Calculated properties

DFT (PBEsol) predicts that Hf3TiN4 (R-3m, No. 166) (+0.8% biaxial strain in the (10-10) plane) has a volume of 11.1 A^3/atom. DFT (PBEsol) predicts that NbSnO4 (R-3m, No. 166) has a DOS within ~0.2 eV of E_F of 0.307 states/eV per atom. DFT (PBEsol) gives Hf2ZrTiO8 (C222, No. 21) (+0.8% uniaxial strain along [001]) an E(ε) − E(0) of 0.332 meV/atom and a σ (uniaxial, tension positive) of 1.054 GPa. DFT-LDA gives Hg5Se2Te3 (I-4m2) a volume of 31.6 A^3/atom. vdW-DF predicts that V2PBr (Amm2, No. 38) has a calculated E_gap of 0.00 eV. GLLB-SC predicts that CaCdHg6S8 (P-42m, No. 111) (at 2 GPa) has an electron effective mass m* of 0.11 m0. DFT (PBEsol) predicts that B2NAs (P3m1, No. 156) (on the lattice of B2NP) has a DOS within ~0.2 eV of E_F of 0.078 states/eV per atom, a polycrystalline shear modulus in the Voigt-Reuss-Hill approximation of 154.3 GPa, a Young's modulus E in the Hill approximation of 389.4 GPa, an elastic stiffness constant C11 of 433.3 GPa, an elastic stiffness constant C12 of 159.5 GPa and an elastic stiffness constant C13 of 140.4 GPa. DFT (PBEsol) gives ZnHgTe2 (P3m1, No. 156) a volume of 31.2 A^3/atom. r2SCAN meta-GGA predicts that rock-salt lithium chloride (-1% biaxial strain in the (110) plane) has an E(ε) − E(0) of 0.899 meV/atom and an avg. in-plane stress (+ = tension) of -0.804 GPa. DFT (PBEsol) gives HgTiCO (P3m1, No. 156) (on the lattice of HgZrCO) an average nearest-neighbor distance of 1.963 Å and a mean distance between the titanium site and the 4 closest atoms of 2.062 Å. DFT (PBEsol) gives TiFe (Pm-3m) (+3.6% biaxial strain in the (001) plane, other dimensions held) a lowest zone-center optical phonon frequency (negative if imaginary) of 212.1 cm⁻¹. DFT-LDA predicts that AlB2As3 (P-3m1) (at 1.5 GPa) has a volume of 15.4 A^3/atom. DFT (PBE) gives MgZn3Cd2O6 (Cm, No. 8) (-2% biaxial strain in the (100) plane) a volume of 13.5 A^3/atom. DFT (PBE) gives LaTaP2Cl2 (R-3m) a volume of 23.2 A^3/atom. r2SCAN meta-GGA gives ZnN2H4Te (P2_1, No. 4) (remark: doubtful) a hole effective mass (harmonic mean over directions) of 0.439 m0. r2SCAN meta-GGA predicts that TiNiGeSi (Pmn2_1, No. 31) has a unit-cell parameter a of 3.824 Å, a b lattice parameter of 5.643 Å, a c lattice constant of 5.048 Å, a crystallographic density D_x of 6.319 g cm⁻³ and an average nearest-neighbor distance of 2.415 Å.